[RPBE//rev-vdW-DF2] reaction between the adsorbates Al(N(CH3)2) and H that leaves one Al adatom and surface-bound HN(CH3)2 on RuAl(110) terminated by aluminum and ruthenium (remark: this method puts whole depositions too far uphill): energy of reaction with all species adsorbed separately = 0.77 eV
[RPBE//rev-vdW-DF2] BH3* dissociation into BH2* + H* on the Mo(321) surface at an acac coverage of 1.8 nm⁻², 1.67 nm² cell, acac: acetylacetonate (remark: not checked against measurements; the layer has a lower arrangement that the search missed): energy of reaction with all species adsorbed separately = -0.26 eV
[optB88-vdW//rev-vdW-DF2] dissociation of adsorbed HCOOH into adsorbed CHOH and O on PF3-precovered Ir(111) (2.9 PF3 per nm²), slab area 1.03 × 10⁻¹⁴ cm² per cell (remark: not checked against measurements): energy of reaction with all species adsorbed separately = 0.25 eV
[rev-vdW-DF2] decomposition of adsorbed Al(CH3)3Cl to adsorbed Al(CH3)2Cl and adsorbed CH3 on the Rh(100) surface (remark: this method puts whole depositions too far uphill): energy of reaction with all species adsorbed separately = -1.42 eV
[HSE06-D3(BJ)//r2SCAN+rVV10] β-Si3N4(0001) with NH2 at 6.0 × 10¹⁴ cm⁻² and NH at 6.0 × 10¹⁴ cm⁻², reaction N-H* + N-AlMe(OiPr)* → (N)2Al(OiPr)* + CH4 (later ligand exchange; following N-H* + AlMe2(OiPr) → N-AlMe(OiPr)* + CH4; the grafted Al is bonded to one N and two NH2 of the surface), simulation box cross-sectional area: 1.50 nm2 (remark: not checked against measurements; other bonds change too): energy of the separated products relative to the initial state = 0.04 eV, reaction energy excluding product desorption = -0.13 eV, desorption energy of the gas-phase product = 0.17 eV
[RPBE//rev-vdW-DF2] reaction Ni(CH2CHCH2)(Cp)* → Ni(CH2CHCH2)* + (Cp)* on Al/Ni-terminated NiAl(110) precovered with 12.8 Al per nm², slab area 0.94 × 10⁻¹⁴ cm² per cell (remark: this method puts whole depositions too far uphill; the surface itself rearranges): energy of reaction with all species adsorbed separately = -1.66 eV
[rev-vdW-DF2] reaction ZrHCp2Cl* + H* → ZrCp2Cl* + H2* on Al-terminated D023-ZrAl3(110) (remark: this method puts whole depositions too far uphill): energy of reaction with all species adsorbed separately = 0.71 eV
[r2SCAN+rVV10//rev-vdW-DF2] the reaction Ru(acac)2(CO)2* + H* → Ru(acac)(CO)2* + Hacac* on Ru(10-11), Hacac: acetylacetone (enol), acac: acetylacetonate (remark: this method puts whole depositions too far uphill): energy of reaction with all species adsorbed separately = -0.21 eV